HfO4Sn [P21], at the lattice parameters of HfTiO4 / GGA-PBE / conduction-band effective mass: 0.76 m₀
SrMgO2 [P4/mmm] / GGA-PBEsol / conduction-band effective mass: 0.27 m₀
Al8AsP7 [Cm] / GGA-PBE / conduction-band effective mass: 0.32 m₀
CdGe2MgP4 [I-4], under biaxial strain of -2.4% in the (001) plane / revTPSS / conduction-band effective mass: 0.35 m₀
InAuS3 [Cc], -0.75% biaxial strain in the (001) plane / AM05 / conduction-band effective mass: 0.70 m₀
Ga3InP4 [Cm] / GLLB-SC / conduction-band effective mass: 0.16 m₀
Cu2GaAlO4 [P-3m1] / GGA-PBEsol / conduction-band effective mass: 0.54 m₀
CdS3Zn2 [P3m1], -2.4% [1-100] uniaxial strain / TPSS / conduction-band effective mass: 0.16 m₀
N8Si3Zr3 [R3], -1% [0001] uniaxial strain / GGA-PBE / conduction-band effective mass: 0.96 m₀
GaSTeTl [Pm] / GGA-PBEsol (remark: doubtful: the gap is so narrow that the bands may be inverted) / conduction-band effective mass: 0.20 m₀
BiBr3 [P6322], under biaxial strain of -1.5% in the (0001) plane / r2SCAN+D3(BJ) (remark: doubtful: the result may have an error that comes from the set-up or the analysis) / conduction-band effective mass: 0.40 m₀
V2MoO8, sheet, +1% uniaxial strain along a shortest lattice vector / GGA-PBE / conduction-band effective mass: 0.92 m₀
Bi3GeSbTe7 [P3m1], (0001) biaxial strain, ε_∥ = +2.4%, ε_⊥ = 0 / GLLB-SC / conduction-band effective mass: 0.16 m₀
ITl, two-dimensional (2D) nanosheet, +0.5% in-plane biaxial strain / GGA-PBE / conduction-band effective mass: 0.29 m₀
Y4HfZrO10 [Amm2], +2.25% biaxial strain in the (100) plane / r²SCAN / conduction-band effective mass: 0.53 m₀
AlGaIn2N4 [P3m1], [0001] axis strained by +2.4%, remaining dimensions unchanged / GGA-PBEsol (remark: doubtful: the gap is so narrow that the bands may be inverted) / conduction-band effective mass: 0.06 m₀
S4Se2Sn3 [P-3m1], under biaxial strain of +0.75% in the (0001) plane / PBE+D3(BJ) / conduction-band effective mass: 0.35 m₀
tetragonal perovskite BaO3Ti, -0.8% [001] uniaxial strain / GGA-PBE / conduction-band effective mass: 0.65 m₀ [lab value: BaO3Ti (P4mm): electron mass 6.5 m_e (n-type)]
Mg6O5S [P2/m], -0.75% [010] uniaxial strain / GGA-PBEsol / conduction-band effective mass: 0.31 m₀
F5LiMg5O3 [R3m] / GGA-PBEsol / conduction-band effective mass: 0.47 m₀
AlO4RbSi [P63] / GGA-PBE / conduction-band effective mass: 0.46 m₀
Sc2Se2Te [R3m] / rev-vdW-DF2 (remark: doubtful: the gap is so narrow that the bands may be inverted) / conduction-band effective mass: 0.45 m₀
Sc2InGaN4 [Pmm2], +1% biaxial strain in the (001) plane / GGA-PBE / conduction-band effective mass: 0.33 m₀
Mo2O8Zr, two-dimensional (2D) nanosheet, +2% in-plane biaxial strain / LDA / conduction-band effective mass: 0.60 m₀